Task: estimate the ωB97M-V/SMD//B3LYP-D4 result for the Si–C bond-breaking reaction of Si(OH)3-C(SiH3)3 (a cluster modeling SiC or SiCO) with HF2⁻ in water (associative pathway, 3 additional explicit waters, etchant concentration 1 mol/L) (remark: this method missed its lab check).
Answer: ΔG‡(25 °C, largest rise from reactants or any earlier minimum) 83.4 kJ mol⁻¹, common logarithm of the transition-state theory (TST) rate per bond per second in 1 molar etchant at 25 °C -1.8 and log10 of the dilute-limit bimolecular TST rate constant per bond in M⁻¹ s⁻¹ at 25 °C -1.8

Task: estimate the scalar-relativistic LDA result for an isolated pair of neutral Mo and Hg atoms (lowest electronic state found, relative to the separate atoms) (remark: not checked against measurements).
Answer: interaction energy at a separation of 2.6 Å -0.516 eV and interaction energy at a separation of 2.8 Å -0.613 eV

Q: What does transition-state theory on ωB97M(2)//PBE0-D3(BJ) give for the gas-phase reaction Ta(NEtMe)5 + H2S → Ta(NEtMe)4(SH) + HNEtMe (remark: not checked against measurements; the barrier from the reactants' complex may be much higher)?
A: The log10(k′/s⁻¹), with k′ the pseudo-first-order rate constant at 100 Pa co-reactant and 200 °C is -1.5, the log10(k′/s⁻¹), with k′ the pseudo-first-order rate constant at 100 Pa co-reactant and 300 °C is -0.9 and the log10(k′/s⁻¹), with k′ the pseudo-first-order rate constant at 100 Pa co-reactant and 400 °C is -0.5.

Q: What does ωB97M-V without VV10//ωB97X-D3(BJ) give for gaseous TiMe4 (name: tetramethyltitanium) (remark: not checked against measurements)?
A: The mean static electronic polarizability ⟨α⟩ is 14.5 Å^3.

Task: estimate the self-consistent HSE06 on r2SCAN+rVV10 geometries result for a short-circuited metal-insulator-metal stack (metal: Ir(111), insulator: wurtzite AlN(0001)) (8 cation planes in the film, lattice mismatch taken up by straining the fcc iridium, sharp-interface monodomain model) (remark: the same calculation in HSE06 missed its lab check; a hybrid is unreliable in the metal).
Answer: electron barrier height for polarization directed away from the interface 3.65 eV, electron Schottky barrier height with polarization pointing toward the interface 3.85 eV, hole barrier height for polarization directed away from the interface 2.02 eV and EF − EV at the interface that the polarisation points towards 1.83 eV

Task: estimate the HSE06-D3(BJ)//r2SCAN+rVV10 result for the reaction O-H* + O-Ti(OiPr)3* → (O)2Ti(OiPr)2* + iPrOH (later ligand exchange; following O-H* + Ti(OiPr)4 → O-Ti(OiPr)3* + iPrOH; the grafted Ti is bonded to one O and one OH of the surface) on a-InGaZnO4 surface, OH coverage 6.9 nm⁻² (surface supercell of 1.16 nm²) (remark: not checked against measurements; one patch of a glass that a learned potential made).
Answer: net reaction energy to the desorbed, separated products 0.90 eV, E_rxn, adsorbed final state, no desorption 0.02 eV and desorption energy of the gaseous product 0.88 eV

Task: estimate the LAK on r2SCAN geometries result for an O atom (bonded to 3 In and 1 Zn; 3.22 Å from the defect) at interstitial H (charge -1; as a hydroxyl; nearest metals Zn at 2.4 Å, Zn at 2.4 Å, Zn at 2.6 Å, In at 2.6 Å and In at 2.7 Å) in amorphous In-Ga-Zn-O (In:Ga:Zn = 3:1:2) (remark: such values missed their lab check; a learned potential made the glass; it may ionize in a larger cell; metals trap two of the electrons, and in HSE06 such forms are almost never as stable as charge +1).
Answer: C_Q (e²qQ/h) of ¹⁷O 2.03 MHz

Task: estimate the r2SCAN + T-matrix and Boltzmann transport result for substitutional chlorine on the oxygen site (Cl_{O}) in rutile GeO2 (direction-averaged, q = +1, n_def = 1e20 cm⁻³, carrier-phonon scattering not included) (remark: this method missed its lab check on dopants that give free carriers; the defect's scattering is probably a little low; rough, as an atom is too loosely held to be harmonic).
Answer: phonon heat conductivity at a temperature of 200 K 67.8 W m⁻¹ K⁻¹, phonon heat conductivity at a temperature of 400 K 31.3 W m⁻¹ K⁻¹ and phonon heat conductivity at a temperature of 600 K 20.5 W m⁻¹ K⁻¹

Task: estimate the r2SCAN+rVV10 result for polar orthorhombic (Pca21) ZrO2 with Yb on 12.5% of the cation sites and compensating vacancies on 3.12% of the O sites (stress-free, one quasi-random Zr28Yb4O62 cell).
Answer: cell volume normalized per cation site 34.36 Å^3 and average anion off-centring along the polar direction, relative to the fluorite sites 0.222 Å

Task: estimate the B2GP-PLYP-D3(BJ)//ωB97X-D3(BJ) result for dissociative electron ionisation of an isolated NiO2 molecule giving neutral NiO, O⁺ and 2 outgoing electrons (remark: not checked against measurements; a ground state's spin is unsure; spin-contaminated).
Answer: thermodynamic threshold (T = 0 K) 16.87 eV

Task: estimate the r2SCAN-D4//ωB97X-D3(BJ) result for the reaction WOCl2(g) → WOCl(g) + Cl(g) (remark: not checked against measurements; a ground state's spin is unsure).
Answer: energy required to break the bond at T = 0 K 4.73 eV

Task: estimate the HSE06-D3(BJ)//r2SCAN+rVV10 result for the reaction BH3(g) → BH2* + H* (dissociative adsorption; BH2 goes to the Ge atom and H to the Si atom) at two bonded surface atoms (bare Si and bare Ge) on Si(110) surface with all other surface sites capped by H (surface supercell of 1.25 nm²) (remark: r2SCAN+rVV10 missed its lab check on barriers).
Answer: transition-state energy relative to the adsorbed state 0.06 eV, transition-state energy relative to the separated reactants -1.55 eV and backward reaction barrier 0.32 eV

Task: estimate the DFT-r2SCAN result for substitutional zinc on the silicon site (Zn_{Si}) in beta-N4Si3 (P63/m) (overall spin moment 1 μB when the defect charge is +1, 2 μB when it is 0) (remark: the spin is unsure; a lower electronic state was found; one vibration describes it poorly; the carrier changes its orbital on the way; one charge would lose its carrier to a band; from an extrapolated curve; such barriers missed their lab check, and real ones can be far lower).
Answer: classical h⁺ capture barrier (CCD curve crossing, q_initial = 0) 1.33 eV and Marcus barrier for valence-band hole capture by the 0 charge state 1.53 eV

Task: estimate the rev-vdW-DF2 result for RuCl2(CO)* → RuCl(CO)* + Cl* on Ru/Si-terminated RuSi(110) with the CsCl structure (remark: the saddle has no imaginary mode on a rigid slab).
Answer: transition-state Ru–Cl bond length for the bond being broken 3.23 Å, net Bader charge of the adsorbate at the transition state -1.32 e and E_ZPE(TS) − E_ZPE(IS) -0.03 eV

Q: What does RPBE on rescaled rev-vdW-DF2 geometries give for As in place of one Si atom 0.3 Å below the Ni/Si-terminated NiSi(111) surface (axes b < a < c) (remark: the same calculation in rev-vdW-DF2 missed its lab check on pure metals)?
A: The E_subst for As replacing Si, with μ(As) = E(AsH3, gas) − (3/2)E(H2, gas) and μ(Si) = E(solid Si) per atom is -0.65 eV and the segregation energy E_seg with respect to the same type of site at a depth of 4.9 Å (negative if this site is favoured) is -0.98 eV.

Task: estimate the r2SCAN ΔSCF on r2SCAN+rVV10 geometries result for an In atom (in Cl2In; bonded to 2 Cl, and to Co and 2 Si of the surface) of reacted InCl3 (split into Cl2In (on Co and Si) and Cl (on Co and Si)) on bare CoSi2(111), ending in a Si-Co-Si trilayer (coverage 0.91 per nm²) (remark: not checked against measurements; other products may be lower).
Answer: ΔBE(In 3d5/2) vs. In bonded to 3 Cl in gas-phase InCl3, after adding the work function Φ of the adsorbate-free surface -3.40 eV, indium 3d5/2 chemical shift (initial-state part, relative to indium bonded to 3 Cl in InCl3 vapour, after adding the work function of the surface without adsorbates) -0.40 eV and screening contribution to the In 3d5/2 binding energy shift with respect to In bound to 3 Cl in gaseous InCl3, with the work function of the adsorbate-free surface added -3.00 eV

Task: estimate the DFT-r2SCAN result for S substituting for Sc at the Σ5 (310)[001] symmetric tilt grain boundary in L1_2-Al3Sc (solute replacing Sc at 2.5 Å from the GB plane, coverage of 1 atom per 1.06 nm²) (remark: not checked against measurements; the solute relaxes over 1 Å off that site).
Answer: bulk-to-segregation-site energy difference for the solute, substitutional in bulk Al3Sc as reference (negative = exothermic segregation) -1.74 eV

Task: estimate the r2SCAN+rVV10 result for HfCl4 adsorbed on a full inhibitor layer of 2,2,6,6-tetramethyl-3,5-heptanedione (enol) (bound by Hthd → C11H19O2* + ½ H2; 1.3 per nm²), less one molecule per cell, on bare Cu(111) (1.48 nm² cell) (remark: not checked against measurements).
Answer: adsorption energy of the intact molecule, negative when bound -1.51 eV

Task: estimate the rev-vdW-DF2 result for the transition state for H diffusion into W(110) (weakest-bound atom of a 15.8 atoms/nm² H adlayer (9 per supercell), between its preferred adsorption site and its preferred subsurface site in the top 2.15 Å, others still adsorbed) (remark: the saddle leads to a state with another adatom moved).
Answer: H height above the topmost atoms of the clean surface -0.26 Å, nearest H–W separation 1.83 Å, shortest distance from the H atom to another H atom 2.17 Å, nearest-neighbor H–H distance between this atom and the rest of the layer 2.17 Å and q_Bader(H) -0.49 e

Q: What does LAK on r2SCAN geometries give for an O atom (bonded to 3 In and 1 Ga; 3.29 Å from the defect) at interstitial H (charge +1; as a hydroxyl; nearest metals In at 2.6 Å, In at 2.7 Å, In at 2.8 Å, Ga at 2.8 Å and In at 3.0 Å) in amorphous In-Ga-Zn-O (In:Ga:Zn = 3:1:1) (remark: such values missed their lab check; a learned potential made the glass)?
A: The C_Q (e²qQ/h) of ¹⁷O is 2.57 MHz.

Task: estimate the PBE0-D3(BJ) on r2SCAN+rVV10 geometries result for the reaction Si-O + HF → Si-F + H-O of one molecule with one Si-O bond in amorphous SiOC (9 at.% C, no H, modeled as Si42C10O64) (one site picked for a low-lying TS, d(Si–O) = 1.7 Å, ∠Si–O–Si = 125°, attacked Si bound to 3 O + 1 C, leaving O to 2 Si) (remark: the glass is a bond-switching model).
Answer: calculated electronic gap of the cell at k = 0 before the gas molecule enters 7.16 eV, calculated supercell band gap at Γ with the unreacted molecule nearby 7.13 eV, calculated E_LUMO − E_HOMO at Γ for the TS cell 7.20 eV and calculated Γ-point band gap of the product supercell 7.42 eV

Q: What does RPBE//rev-vdW-DF2 give for SiCl4* → SiCl3* + Cl* on Ru(0001) (remark: not checked against measurements)?
A: The surface reaction energy ΔE, each adsorbate in its own cell is -2.21 eV.

Task: estimate the DD-PBE0 result for O at an interstitial site in amorphous In-Ga-Zn oxide (In:Ga:Zn = 1:4:1 at. ratio) (at a site where it rests at charge 0 as a peroxide ion, with O bonded to Ga at 1.84 Å, Zn at 2.04 Å, and O bonded to In at 2.22 Å, Ga at 2.28 Å, Fermi level at the conduction band minimum, against ½O2) (remark: a learned potential made the glass; not checked against measurements, and a related check on crystals missed; one site in one model; includes a lasting rearrangement of the glass).
Answer: defect formation energy, q = 0 1.14 eV and defect formation energy, q = -2 -2.95 eV

Task: estimate the RPBE + harmonic transition-state theory on rescaled r2SCAN geometries and vibrations result for B_{i} diffusion in cubic Mo (Im-3m) (P_B2H6 = P_H2 = 1 bar, hypothetical dilute solution with compound formation suppressed) (remark: the same calculation in r2SCAN missed its lab check on diffusivities; beyond the dilute limit, so only a formal value).
Answer: common logarithm of the permeability coefficient in atoms per metre per second at 800 °C 15.2